Simulation summary

Within HSE06 hybrid DFT, AgInMg2Se4 in I-42m is found to have a calculated direct gap Eg^dir of 2.21 eV and a calculated fundamental gap including spin–orbit effects of 2.13 eV.

AgTe3Y4 in Cmmm was studied in r2SCAN+rVV10, where its unscreened Drude plasma frequency ħω_p equals 2.91 eV, its lowest bare plasma energy over all polarisations equals 2.59 eV, its lowest plasmon frequency equals 14.60 eV, its αs (opaque sample) equals 55 %, its visible light transmission (VLT) through a 10 nm film equals 53 % and its spectral width of the indefinite-permittivity range equals 0.00 eV.

Within r2SCAN meta-GGA, BaMg3Y2 in P4/mmm is found to have a number of electrons in occupied 5p states per Ba atom of 6.0, an EF-referenced center of mass of the occupied Ba 5p partial DOS of -14.17 eV, a number of electrons in occupied 4d states per Y atom of 2.5 and an EF-referenced center of mass of the occupied Y 4d partial DOS of -1.04 eV.

Within r2SCAN+rVV10, Ba2Ag2Te3 in C2/m is found to have a number of electrons in occupied 4d states per Ag atom of 9.9, a DOS-weighted average of E − E_VBM over occupied Ag 4d states of -3.96 eV, a number of electrons in occupied 5p states per Ba atom of 6.0, a DOS-weighted average of E − E_VBM over occupied Ba 5p states of -13.33 eV, a number of electrons in occupied 5s states per Te atom of 1.8 and a DOS-weighted average of E − E_VBM over occupied Te 5s states of -10.53 eV.